Computed values

subsurface interstitial F under the Ir(111) surface, 1.7 F atoms/nm², most stable site 2.15 to 4.3 Å deep / rev-vdW-DF2 / smallest of the three fluorine vibration frequencies in the rigid-lattice approximation 421 cm⁻¹ / wavenumber ν̃ of the second highest of three localised fluorine vibrations in a static lattice 423 cm⁻¹ / highest of the three vibrational frequencies of F (host atoms fixed) 521 cm⁻¹
the transition state for diffusion of F into the Si-terminated C54-TiSi2(111) surface, axes a < b < c, the most weakly bound atom of an adsorbed layer of 4.4 F atoms/nm² (3 per cell), with the others left on the surface, between its most stable site up to 2.15 Å deep and that 2.15 to 4.3 Å deep / rev-vdW-DF2 (remark: the clean surface is partly reconstructed) / lower of the two F vibrational frequencies perpendicular to the path (host atoms fixed) 269 cm⁻¹ / higher of the two F vibrational frequencies perpendicular to the path (host atoms fixed) 355 cm⁻¹
F* on Ni/Si-terminated NiSi(111), axes b < a < c, the most weakly bound atom of an adsorbed layer of 5.2 F atoms/nm² (4 per cell), with the others left on the surface, most stable site / rev-vdW-DF2 / smallest of the three fluorine vibration frequencies in the rigid-lattice approximation 96 cm⁻¹ / wavenumber ν̃ of the second highest of three localised fluorine vibrations in a static lattice 137 cm⁻¹ / highest of the three vibrational frequencies of F (host atoms fixed) 602 cm⁻¹
atomic F on the Si-terminated tetragonal WSi2(112) surface, 1.2 F atoms/nm², most stable site / rev-vdW-DF2 / smallest of the three fluorine vibration frequencies in the rigid-lattice approximation 36 cm⁻¹ / wavenumber ν̃ of the second highest of three localised fluorine vibrations in a static lattice 131 cm⁻¹ / highest of the three vibrational frequencies of F (host atoms fixed) 607 cm⁻¹
an extra F atom in amorphous MoN, in one cell, at the highest saddle of the easiest endless path, with nearby atoms Mo 2.07, Mo 2.13, N 2.26, N 2.30, N 2.35, Mo 2.40, Mo 2.56 Å away / r2SCAN meta-GGA (remark: a learned potential made the glass; no mode is imaginary here, as the unstable one also moves the host) / lowest of the three local vibrational mode (LVM) frequencies of F in the frozen host 271 cm⁻¹ / frozen-host F vibrational frequency ν2 (second of three in ascending order) 279 cm⁻¹ / highest of the three F vibrational frequencies with host atoms fixed 554 cm⁻¹
an extra F atom in amorphous TaN, in one cell, at the highest saddle of the easiest endless path, with nearby atoms Ta 2.10, Ta 2.10, Ta 2.20, Ta 2.32 Å away / r2SCAN meta-GGA (remark: a learned potential made the glass; no mode is imaginary here, as the unstable one also moves the host) / lowest of the three local vibrational mode (LVM) frequencies of F in the frozen host 241 cm⁻¹ / frozen-host F vibrational frequency ν2 (second of three in ascending order) 361 cm⁻¹ / highest of the three F vibrational frequencies with host atoms fixed 540 cm⁻¹
transition state for F penetration into the Mo(110) surface, 1.8 F atoms/nm², between its most stable site on the surface and that 2.15 to 4.3 Å deep / rev-vdW-DF2 / lower of the two F vibrational frequencies perpendicular to the path (host atoms fixed) 472 cm⁻¹ / higher of the two F vibrational frequencies perpendicular to the path (host atoms fixed) 644 cm⁻¹
subsurface F interstitial in NiAl(110) (Al/Ni termination), most stable subsurface site at depths of 2.15 to 4.3 Å, 1.4 F per nm² / rev-vdW-DF2 / smallest of the three fluorine vibration frequencies in the rigid-lattice approximation 270 cm⁻¹ / wavenumber ν̃ of the second highest of three localised fluorine vibrations in a static lattice 302 cm⁻¹ / highest of the three vibrational frequencies of F (host atoms fixed) 423 cm⁻¹
atomic F on the Si-terminated tetragonal MoSi2(112) surface, F at its most stable site, 1.2 atoms/nm² / rev-vdW-DF2 / smallest of the three fluorine vibration frequencies in the rigid-lattice approximation 108 cm⁻¹ / wavenumber ν̃ of the second highest of three localised fluorine vibrations in a static lattice 124 cm⁻¹ / highest of the three vibrational frequencies of F (host atoms fixed) 604 cm⁻¹
excess fluorine atom in a-W2N, in one cell, at the highest saddle of the easiest endless path, with nearby atoms W 2.06, W 2.08, W 2.26, W 2.51 Å away / r2SCAN meta-GGA (remark: a learned potential made the glass; no mode is imaginary here, as the unstable one also moves the host) / lowest of the three local vibrational mode (LVM) frequencies of F in the frozen host 48 cm⁻¹ / frozen-host F vibrational frequency ν2 (second of three in ascending order) 269 cm⁻¹ / highest of the three F vibrational frequencies with host atoms fixed 551 cm⁻¹
F* on Al/Sc-terminated Al3Sc(111), F at its most stable site, 1.1 atoms/nm² / rev-vdW-DF2 / smallest of the three fluorine vibration frequencies in the rigid-lattice approximation 110 cm⁻¹ / wavenumber ν̃ of the second highest of three localised fluorine vibrations in a static lattice 259 cm⁻¹ / highest of the three vibrational frequencies of F (host atoms fixed) 369 cm⁻¹
atomic fluorine incorporated interstitially just below the (0001)-oriented Ru surface, most stable subsurface site at depths of 2.15 to 4.3 Å, 1.7 F per nm² / rev-vdW-DF2 / smallest of the three fluorine vibration frequencies in the rigid-lattice approximation 451 cm⁻¹ / wavenumber ν̃ of the second highest of three localised fluorine vibrations in a static lattice 452 cm⁻¹ / highest of the three vibrational frequencies of F (host atoms fixed) 556 cm⁻¹
transition state for F penetration into the Si-terminated CoSi2(111) surface, the most weakly bound atom of an adsorbed layer of 10.1 F atoms/nm² (5 per cell), with the others left on the surface, between its most stable site up to 2.58 Å deep and that 2.58 to 5.16 Å deep / rev-vdW-DF2 / lower of the two F vibrational frequencies perpendicular to the path (host atoms fixed) 263 cm⁻¹ / higher of the two F vibrational frequencies perpendicular to the path (host atoms fixed) 512 cm⁻¹
atomic F on the Pt(111) surface, the most weakly bound atom of an adsorbed layer of 10.6 F atoms/nm² (5 per cell), with the others left on the surface, most stable site / rev-vdW-DF2 / smallest of the three fluorine vibration frequencies in the rigid-lattice approximation 87 cm⁻¹ / wavenumber ν̃ of the second highest of three localised fluorine vibrations in a static lattice 102 cm⁻¹ / highest of the three vibrational frequencies of F (host atoms fixed) 343 cm⁻¹
transition state for F penetration into the Cu(111) surface, 2.0 F/nm², most stable surface site ↔ most stable subsurface site within the top 2.15 Å / rev-vdW-DF2 / lower of the two F vibrational frequencies perpendicular to the path (host atoms fixed) 228 cm⁻¹ / higher of the two F vibrational frequencies perpendicular to the path (host atoms fixed) 288 cm⁻¹
an extra F atom in amorphous TiN, in one cell, at the highest saddle of the easiest endless path, with nearby atoms Ti 2.03, Ti 2.03, Ti 2.09, N 2.23 Å away / r2SCAN meta-GGA (remark: a learned potential made the glass; no mode is imaginary here, as the unstable one also moves the host) / lowest of the three local vibrational mode (LVM) frequencies of F in the frozen host 137 cm⁻¹ / frozen-host F vibrational frequency ν2 (second of three in ascending order) 434 cm⁻¹ / highest of the three F vibrational frequencies with host atoms fixed 523 cm⁻¹
excess fluorine atom in a-Ru50Ta50, in one cell, at the highest saddle of the easiest endless path, with nearby atoms Ta 2.09, Ta 2.18, Ta 2.18, Ru 2.20 Å away / r2SCAN meta-GGA (remark: a learned potential made the glass; no mode is imaginary here, as the unstable one also moves the host) / lowest of the three local vibrational mode (LVM) frequencies of F in the frozen host 224 cm⁻¹ / frozen-host F vibrational frequency ν2 (second of three in ascending order) 337 cm⁻¹ / highest of the three F vibrational frequencies with host atoms fixed 468 cm⁻¹